Calculated properties

Crystal, Symmetry, System, Method, Result
IrNi5Zn4, P4/mmm, "(101) surface, 10.4 Å film", DFT (LDA), vacuum work function 4.1 eV
SrMg2ScAu4, R-3m, "Sc_Au^{×} defect (4-fold site), 32-atom simulation cell", DFT-PBEsol, density of states N(E) averaged over approximately EF ± 0.4 eV 0.581 states/eV per atom
(001) Pb5Se4Te surface, I4/mmm, slab thickness = 15.4 Å, hybrid DFT (HSE06), ionization potential (IP) 4.5 eV
TaCo, P63/mmc, "Ta_Co^{×} defect, 36-atom simulation cell", DFT-PBEsol, density of states N(E) averaged over approximately EF ± 0.4 eV 1.085 states/eV per atom
InAl2GaAs2P2, Pmm2, -, WC, InGa3As2P2–InAl3As2P2 mixing energy (Pmm2 endmembers as reference) 0.225 meV per atom
Ca3RhGa3Ge2, P-62m, -, PET-OMAD-S (machine-learned potential), Voigt–Reuss–Hill shear modulus 45.14 GPa; E_Hill 111.0 GPa; C11 112.1 GPa; C12 32.37 GPa; C13 51.26 GPa; C33 127.5 GPa
RuCuO4, P21/c, -, DFT-PBEsol, bulk modulus K 180 GPa
At, -, freestanding sheet, DFT (LDA), conduction band minimum below the vacuum level 5.6 eV